Within PBEsol, AlBiO3 in R3m (+1% (0001) biaxial strain) is found to have a calculated band gap of 2.44 eV.

MoSSe3W in Pmn21 (-1% (010) biaxial strain) was studied in PBE+D3(BJ), where its calculated band gap equals 0.79 eV.